First-principles data

| formula | space group | theory | result |
|---|---|---|---|
| In₂Au₄Ba | I4/mcm, No. 140 | DFT (r2SCAN) | states at the Fermi level per eV per atom of its element (Ba 5d) 0.64; states at the Fermi level per eV per atom of its element (Au 5d) 0.10; states at the Fermi level per eV per atom of its element (In 5s) 0.084; states at the Fermi level per eV per atom of its element (In 5p) 0.62 |
| FeRh5Zn4 | P4/mmm | r²SCAN with spin–orbit coupling | spin magnetisation 0.41 T |
| ZnRuFeW | F4̄3m, No. 216 | DFT (r2SCAN) | electrons per atom (filled shells, W 5d) 5.0; band centre from the Fermi level (filled shells, W 5d) -3.19 eV; electrons per atom (filled shells, Fe 3d) 6.8; band centre from the Fermi level (filled shells, Fe 3d) -2.40 eV; electrons per atom (filled shells, Ru 4d) 7.5; band centre from the Fermi level (filled shells, Ru 4d) -3.04 eV |
| C₁₀H₈N₂Se | P1̄, No. 2 | r²SCAN+rVV10 | nearest neighbours (C–H) 1.08 Å; nearest neighbours (C–N) 1.33 Å; nearest neighbours (C–C) 1.39 Å; nearest neighbours (C–Se) 1.91 Å |
| CdAg₅Ba | I4̄m2, No. 119 | DFT (r2SCAN) | electrons per atom (filled shells, Ba 5p) 6.0; band centre from the Fermi level (filled shells, Ba 5p) -13.85 eV; electrons per atom (filled shells, Ag 4d) 9.9; band centre from the Fermi level (filled shells, Ag 4d) -4.86 eV; electrons per atom (filled shells, Cd 4d) 10; band centre from the Fermi level (filled shells, Cd 4d) -9.12 eV |
| AgZnSe₂O₈ | C2/m, No. 12 | r²SCAN shifted to the HSE06 gap | refractive index at long wavelengths 2.03; electronic permittivity 4.12; refractive index at 589 nm 2.45; birefringence at long wavelengths 0.200; birefringence at 589 nm 0.475; onset of direct absorption at 1 per μm 1.98 eV |
| YGdO₂Cl₂ | P4mm, No. 99 | hybrid DFT (HSE06) | calculated band gap 6.32 eV |
| Sc₄BBr₃Cl₂ | C2/m, No. 12 | DFT (r2SCAN) | absorption of a small sphere in water (400 to 700 nm) 14 μm²/μm³; absorption of a small sphere in water (700 to 1350 nm) 8.1 μm²/μm³ |
| NiNa₂Si₄O₁₀ | P1̄, No. 2 | r²SCAN+U | net magnetic moment 0.12 μB per atom |
| GaLa₃N | Pm3̄m, No. 221 | r²SCAN+rVV10 | formation energy -0.98 eV per atom |
| Rh₅TaTi₂ | Pbam, No. 55 | DFT (r2SCAN) | mean interband ε2 from 800 to 2500 nm 47 |
| YSc2Cu4Ge2Si2 | Immm | DFT (r2SCAN) | field gradient Vzz (Cu) -1.22 ×10²¹ V/m²; field gradient's asymmetry (Cu) 0.56; quadrupole coupling size (Cu) 6.47 MHz; highest NQR line (Cu) 3.40 MHz; field gradient Vzz (Ge) 5.91 ×10²¹ V/m²; field gradient's asymmetry (Ge) 0.90 |